According to r2SCAN, Li4 Pt1 (I4/m) has a mass density of 5.08 g cm⁻³, a decomposition energy ΔE$_d$ (compound minus competing phases) of 12 meV per atom, a cohesive energy per atom of 2.75 eV/atom and a density of states at the Fermi level of 0.25 per eV per atom.
According to r2SCAN, Co1 Fe2 Ir1 (Fm-3m) has a mass density of 11.86 g cm⁻³, a decomposition energy ΔE$_d$ (compound minus competing phases) of 23 meV per atom, a cohesive energy per atom of 5.48 eV/atom and a density of states at the Fermi level of 0.63 per eV per atom.
According to r2SCAN+rVV10, Cu1 S3 Tm1 Zn1 (R3m) has a mass density of 5.63 g cm⁻³ and a decomposition energy ΔE$_d$ (compound minus competing phases) of 12 meV per atom.
According to PBEsol, AgCd4O4 (I4/m) has a mass density of 7.99 g cm⁻³, a decomposition energy ΔE$_d$ (compound minus competing phases) of 205 meV per atom and a density of states at the Fermi level of 0.26 per eV per atom.
According to r2SCAN+rVV10, Na1 Pr1 Se3 Sn1 (P3m1) has a mass density of 5.19 g cm⁻³ and a decomposition energy ΔE$_d$ (compound minus competing phases) of 40 meV per atom.
At the r2SCAN+rVV10 level, Cs3 S2 Ta1 Te2 (Pnma) shows a mass density of 4.46 g cm⁻³, a decomposition energy ΔE$_d$ (compound minus competing phases) of 31 meV per atom and a cohesive energy per atom of 3.99 eV/atom.
According to r2SCAN, As2 Fe1 Mn3 (P4mm) has a mass density of 6.73 g cm⁻³, a cohesive energy per atom of 3.56 eV/atom and a density of states at the Fermi level of 0.499 per eV per atom.
At the r2SCAN+rVV10 level, Cs2ZnSnTe4 (Fddd) shows a mass density of 4.78 g cm⁻³, a decomposition energy ΔE$_d$ (compound minus competing phases) of 34 meV per atom and a cohesive energy per atom of 2.86 eV/atom.
At the HSE06 level, Nb2RuB2 (P4/mnc) shows a mass density of 8.77 g cm⁻³ and a decomposition energy ΔE$_d$ (compound minus competing phases) of 46 meV per atom.
According to r2SCAN, Mg3Al4C4S (R-3m) has a mass density of 2.94 g cm⁻³, a decomposition energy ΔE$_d$ (compound minus competing phases) of 25 meV per atom and a cohesive energy per atom of 4.82 eV/atom.
According to r2SCAN+rVV10, Ge1 Hg1 Te4 Zn1 (I-4) has a mass density of 6.46 g cm⁻³, a decomposition energy ΔE$_d$ (compound minus competing phases) of 21 meV per atom and a cohesive energy per atom of 2.56 eV/atom.
According to r2SCAN, BeB2O4 (Cc) has a mass density of 3.17 g cm⁻³, a decomposition energy ΔE$_d$ (compound minus competing phases) of 28 meV per atom and a cohesive energy per atom of 6.61 eV/atom.
According to r2SCAN, Al3 Ga4 Ge13 In3 Sr4 (P-43n) has a mass density of 5.21 g cm⁻³, a decomposition energy ΔE$_d$ (compound minus competing phases) of 40 meV per atom, a cohesive energy per atom of 3.52 eV/atom and a density of states at the Fermi level of 0.48 per eV per atom.
According to r2SCAN+U, Cr1 Ir2 O12 V3 (Cmmm) has a mass density of 7.11 g cm⁻³, a decomposition energy ΔE$_d$ (compound minus competing phases) of 44 meV per atom and a density of states at the Fermi level of 0.30 per eV per atom.
At the r2SCAN level, Ca1 Mg1 O4 Zn2 (Cmmm) shows a mass density of 5.11 g cm⁻³ and a cohesive energy per atom of 4.53 eV/atom.
At the r2SCAN level, TlIn8Pb2 (I4/mmm) shows a mass density of 8.39 g cm⁻³, a cohesive energy per atom of 2.43 eV/atom and a density of states at the Fermi level of 0.458 per eV per atom.
According to r2SCAN, Co2 Sn1 Ta1 (Fm-3m) has a mass density of 11.93 g cm⁻³, a decomposition energy ΔE$_d$ (compound minus competing phases) of 88 meV per atom, a cohesive energy per atom of 5.27 eV/atom and a density of states at the Fermi level of 0.25 per eV per atom.
According to r2SCAN+rVV10, Sn4Te3Se (Pm) has a mass density of 6.27 g cm⁻³, a decomposition energy ΔE$_d$ (compound minus competing phases) of 19 meV per atom and a cohesive energy per atom of 3.32 eV/atom.
At the r2SCAN+U level, Al3 B1 Ca4 Cr1 O14 Si1 (P1) shows a mass density of 3.19 g cm⁻³ and a decomposition energy ΔE$_d$ (compound minus competing phases) of 42 meV per atom.
According to r2SCAN+U, MoF3 (R32) has a mass density of 4.33 g cm⁻³ and a decomposition energy ΔE$_d$ (compound minus competing phases) of 107 meV per atom. In the lab, MoF3 (VF3 type, rhombohedral, R-3c) shows a density of 4.64 g/cm³ (powder, directly observed density, not X-ray).
According to r2SCAN, Mo1 N2 Ti1 (P6$_3$/mmc) has a mass density of 7.33 g cm⁻³, a decomposition energy ΔE$_d$ (compound minus competing phases) of 202 meV per atom, a cohesive energy per atom of 6.01 eV/atom and a density of states at the Fermi level of 0.69 per eV per atom.
At the r2SCAN+rVV10 level, TlYTe4 (P4/nmm) shows a mass density of 6.81 g cm⁻³, a decomposition energy ΔE$_d$ (compound minus competing phases) of 63 meV per atom, a cohesive energy per atom of 3.55 eV/atom and a density of states at the Fermi level of 0.18 per eV per atom.
At the r2SCAN+U level, RbNi2GaO6 (C2/m) shows a mass density of 4.36 g cm⁻³ and a decomposition energy ΔE$_d$ (compound minus competing phases) of 19 meV per atom.
At the r2SCAN+U level, Cu2Ta4O11 (P2/c) shows a mass density of 8.18 g cm⁻³ and a decomposition energy ΔE$_d$ (compound minus competing phases) of 19 meV per atom.
At the r2SCAN level, cubic FeS$_2$ shows a mass density of 5.05 g cm⁻³, a decomposition energy ΔE$_d$ (compound minus competing phases) of 11 meV per atom and a cohesive energy per atom of 4.03 eV/atom. In the lab, FeS2 (Pa-3) shows a density of 5 g/cm³ (pyrite) and a cohesive energy of 3.92 eV per atom (pyrite).
At the r2SCAN+U level, T′-La2CuO4 (I4/mmm) shows a mass density of 6.67 g cm⁻³ and a decomposition energy ΔE$_d$ (compound minus competing phases) of -19 meV per atom. Measurements on La2CuO4 (Cmce) find a density of 7.03 g/cm³ (single crystal, annealed in N2).
According to r2SCAN+rVV10, InTa2AsSe2 (P-6m2) has a mass density of 9.22 g cm⁻³, a decomposition energy ΔE$_d$ (compound minus competing phases) of -7 meV per atom, a cohesive energy per atom of 5.36 eV/atom and a density of states at the Fermi level of 0.26 per eV per atom.
At the r2SCAN level, Na2 Nb1 O4 Ta1 (P-6m2) shows a mass density of 7.35 g cm⁻³, a decomposition energy ΔE$_d$ (compound minus competing phases) of 8 meV per atom and a cohesive energy per atom of 5.93 eV/atom.
According to r2SCAN, Y2BeSi3 (P6/mmm) has a mass density of 4.16 g cm⁻³, a decomposition energy ΔE$_d$ (compound minus competing phases) of 14 meV per atom, a cohesive energy per atom of 5.05 eV/atom and a density of states at the Fermi level of 0.24 per eV per atom.
According to r2SCAN, Al3 B11 O33 V8 (R32) has a mass density of 3.93 g cm⁻³, a decomposition energy ΔE$_d$ (compound minus competing phases) of 24 meV per atom and a cohesive energy per atom of 6.52 eV/atom.
At the r2SCAN level, Cd1 Na1 Sb1 (Pbca) shows a mass density of 5.34 g cm⁻³ and a cohesive energy per atom of 2.01 eV/atom.
At the r2SCAN level, Sc12Ni6Ge (Im-3) shows a mass density of 4.48 g cm⁻³, a decomposition energy ΔE$_d$ (compound minus competing phases) of 31 meV per atom, a cohesive energy per atom of 4.63 eV/atom and a density of states at the Fermi level of 1.16 per eV per atom.